Simulation summary

AlGa₃P₂As₂ (Cm), at 2 GPa by GGA-PBEsol → volume per atom 20.9 Å³ per atom
HfZrO2Se2 (Pmm2) by GGA-PBEsol → unit cell dimension a 3.930 Å, unit-cell parameter b 3.943 Å, cell length c 7.564 Å, crystallographic density Dx 6.513 g/cm3, ⟨dNN⟩ 2.219 Å, shortest Se–neighbor distance in the first coordination shell 2.687 Å
Sc₂SbSe (Pmmn) by GGA-PBEsol → lowest zone-center optical phonon frequency (negative if imaginary) 76.92 cm-1
Nb₂CrFe₃ (P6₃/mmc), +1.2% uniaxial strain along [0001] by GGA-PBEsol → unit cell dimension a 4.778 Å, cell length c 7.713 Å, crystallographic density Dx 8.826 g/cm3, ⟨dNN⟩ 2.481 Å, shortest Cr–neighbor distance in the first coordination shell 2.393 Å, longest center-to-vertex distance in the Cr coordination polyhedron 2.393 Å
AgAuCdSiS4 (I-4) by r2SCAN meta-GGA → direction-averaged hole mass mh (harmonic mean) 0.854 mₑ
KMgBiBr6 (P312), at 3 GPa by BLYP (remark: doubtful) → direction-averaged hole mass mh (harmonic mean) 2.857 mₑ
Mg2ZrCu4Ge (P4/mmm) by MACE-MPA-0 (machine-learned potential) → lowest zone-center optical phonon frequency (negative if imaginary) 62.36 cm-1
FePt₃Ni₈ (P2/m) by SevenNet-l3i5 (machine-learned potential) → bulk modulus B 204 GPa
NbPt₃ (Pm-3m), on the lattice of NbIr3 by GGA-PBEsol → single-crystal elastic constant C44 132.2 GPa, polycrystalline Poisson's ratio ν (Hill average) 0.356, polycrystalline P-wave velocity 5.163 km/s, polycrystalline shear wave velocity 2.441 km/s, Debye temperature from elastic constants 334.4 K
K3Ni2ZnF9 (P63/mmc) by PBE+U → volume per atom 14.2 Å³ per atom
HfZr₇C₄N (R3m) by MACE-MPA-0 (machine-learned potential) → formation energy from the elements -0.88 eV atom⁻¹
TiPdAu₆ (C2/m), -1% uniaxial strain along [100] by r2SCAN meta-GGA → electronic density of states near the Fermi level (within about 0.2 eV) 0.549 states/eV per atom, energy relative to the unstrained structure 0.437 meV atom⁻¹, stress along the uniaxial loading direction (positive for tension) -0.825 GPa
C₈H₈BrNSe₂ (P2₁), at 2 GPa by HISS → electron effective mass 1.95 mₑ
ZrMo₃S₂Te₆ (P3m1), on the lattice of TiMo3S2Te6 by r2SCAN+rVV10 → ⟨dNN⟩ 2.670 Å, average Zr-site bond length (6 nearest neighbors) 2.871 Å
Cd₂GeSe₄ (Ama2) by PET-OMAD-S (machine-learned potential) → bulk modulus B 33 GPa
W₂TiO₆ (P-6m2) by GGA-PBEsol → electronic density of states near the Fermi level (within about 0.2 eV) 0.201 states/eV per atom
rutile VO₂ (P4₂/mnm), +1.5% uniaxial strain along [110], other dimensions held by r2SCAN meta-GGA → electronic density of states near the Fermi level (within about 0.2 eV) 0.468 states/eV per atom, DOS spin polarization near EF 100 %, maximum local spin moment 1.149 Bohr magnetons, energy relative to the unstrained structure 3.218 meV atom⁻¹, stress along the uniaxial loading direction (positive for tension) 7.301 GPa
BaSr2Li4 (Immm) by PET-OMat-S (machine-learned potential) → bulk modulus B 11 GPa
NiPt3 (Pm-3m), on the lattice of NiCd3 by GGA-PBEsol → single-crystal elastic constant C44 30.23 GPa, maximum local spin moment 0.915 Bohr magnetons, polycrystalline Poisson's ratio ν (Hill average) 0.303, polycrystalline P-wave velocity 2.640 km/s, polycrystalline shear wave velocity 1.404 km/s, Debye temperature from elastic constants 181.1 K
Hf₅Te₄ (I4/m), +1% biaxial strain in the (001) plane by r2SCAN meta-GGA → volume per atom 24.3 Å³ per atom
Mg₃Ni₂In₂ (R-3m) by r2SCAN meta-GGA → formation energy from the elements -0.18 eV atom⁻¹
TiNbAl₆ (C2/m) by revTPSS (remark: doubtful: it includes the strain energy of another functional's geometry) → formation energy from the elements -0.42 eV atom⁻¹
Sn (P6₃/mmc) by GGA-PBEsol → bulk modulus B 42 GPa [experiment: Sn (β, I41/amd): bulk modulus 55.081 GPa (isothermal)]
SnVMoS6 (P3m1), at 3 GPa by PBEsol+DMFT → maximum long-time d-shell magnetic moment in the paramagnetic phase 0.666 Bohr magnetons, maximum instantaneous local moment of a d shell 1.883 Bohr magnetons, quasiparticle mass renormalization 1.538